Calculated properties

compound	case	method	closest bonding distance of adsorbate O to surface Hf [Å]	H-bond distance (shortest), adsorbate O-H donor, H···O acceptor [Å]	largest change in oxygen-hydrogen bond length on adsorption [Å]	largest change in carbon-oxygen bond length on adsorption [Å]	largest change in carbon-carbon bond length on adsorption [Å]
tBuOH adsorbed on hydroxylated monoclinic HfO2(-111), with 2.3 terminal OH and 2.3 bridging OH per nm²	coverage 0.76 per nm², intact	r2SCAN+rVV10	2.32	1.62	0.040	0.021	-0.013